Calculations on SnPb3Te4 in #65 with DFT-PBEsol (remark: doubtful: the gap is so narrow that the bands may be inverted) yield an electron band mass of 0.11 m_e.
Calculations on a two-dimensional (2D) nanosheet of MnSiS3 (in the ZnSiS3 lattice) with DFT (LDA) yield a DOS near E_F (about ±0.2 eV) of 0.449 states/eV per atom, a near-E_F spin polarization of -62.23 % and a maximum spin magnetic moment on a single atom of 2.955 μ_B.
With CHGNet 0.3.0 (machine-learned potential), we obtain for Sn3HfO8 in #10 a V/N of 12.6 Å³ per atom.
Calculations on YLa in #187 with DFT-PBE yield a V/N of 35.1 Å³ per atom.
With GFN1-xTB (tight binding), we obtain for Ge2Si3 in C2/m a lowest optical phonon frequency at Γ (imaginary shown as negative) of 72.41 1/cm.
With DFT-PBE, we obtain for ZrCoBi in F-43m a computed energy gap of 0.99 eV.
Calculations on rock-salt NaBr in Fm-3m with DFT (r2SCAN) yield a computed direct gap E_g,dir of 4.982 eV. Experiment gives it a band gap of 7.5 eV (rock-salt, approximate).
With r2SCAN+D3(BJ), we obtain for PtHfTe4 in #10 a computed energy gap of 0.00 eV.
Calculations on ordered Zn0.5Cd0.5Te in #115 with DFT-PBE yield a V/N of 33.0 Å³ per atom.
Calculations on In4NAs3 in R3m with DFT-PBEsol yield a V/N of 25.3 Å³ per atom.
Calculations on ordered HgS0.8Te0.2 in #119 (under biaxial strain of +2% in the (100) plane) with DFT-PBEsol yield an energy relative to the unstrained structure of 5.341 meV atom⁻¹ and a mean in-plane stress (negative in compression) of 1.607 GPa.
With vdW-DF-cx, we obtain for MnCuO2 in #2 (under biaxial strain of +2.4% in the (100) plane) a net magnetization of 0.00 μB per atom.